Q: What does r²SCAN give for titanium nitride (space group Fm-3m, no. 225) (in shear on (111) along [1-10], other stresses relaxed) (remark: not checked against measurements; approximate; only a few wavevectors were tested)?
A: The ideal strength (true stress, limited by phonon instability) is 31.0 GPa and the γ_eng at first instability is 17.7 %.

Task: estimate the r²SCAN result for ruthenium(IV) oxide (space group P4_2/mnm, no. 136) (rutile-type structure, in shear on (110) along [001], other stresses relaxed) (remark: not checked against measurements; run without spin, though a magnetic state lies lower at the highest stress; approximate; only a few wavevectors were tested).
Answer: ideal strength (true stress, limited by phonon instability) 27.4 GPa and γ_eng at first instability 24.7 %